Calculated properties

Within DFT-r2SCAN, Mn$_{3}$Co$_{3}$Ga$_{2}$ (space group Pmmm) (remark: the magnetic order is undecided) is found to have a magnetic moment of 1.92 μB per atom.
Pt$_{3}$Ag$_{2}$Au$_{4}$ (space group C2/m) was studied in r2SCAN+rVV10, where its magnetic moment equals 0.00 μB per atom.